{"compound": "Pt6Pd3Ti", "space_group": "#11", "method": "r2SCAN", "N(E_F) [per eV per atom]": 1.03}
{"compound": "Co5V3Ti4", "space_group": "#38", "method": "r2SCAN", "N(E_F) [per eV per atom]": 0.94}
{"compound": "Fe2LaC2", "space_group": "#70", "method": "r2SCAN", "N(E_F) [per eV per atom]": 0.41}
{"compound": "In5Y6Li", "space_group": "#65", "method": "r2SCAN", "N(E_F) [per eV per atom]": 0.50}
{"compound": "Cu2Bi2SrO4Se2", "space_group": "#139", "method": "r2SCAN+rVV10", "N(E_F) [per eV per atom]": 0.55}
{"compound": "Y5Pd2Te", "space_group": "I4/mcm", "method": "r2SCAN", "N(E_F) [per eV per atom]": 0.78}
{"compound": "RuMnMg2As2", "space_group": "#72", "method": "r2SCAN", "N(E_F) [per eV per atom]": 0.31}
{"compound": "Ga2Ru3Zr", "space_group": "#164", "method": "r2SCAN", "N(E_F) [per eV per atom]": 0.59}
{"compound": "Au4Pd2Ca3", "space_group": "#12", "method": "r2SCAN", "N(E_F) [per eV per atom]": 0.39}
{"compound": "BiLa4TeSe2", "space_group": "#10", "method": "r2SCAN+rVV10", "N(E_F) [per eV per atom]": 0.47}
{"compound": "Fe3Ir", "space_group": "R-3m", "method": "r2SCAN", "N(E_F) [per eV per atom]": 0.39}
{"compound": "Sr2Ag3Ga5", "space_group": "Ibam", "method": "r2SCAN", "N(E_F) [per eV per atom]": 0.38}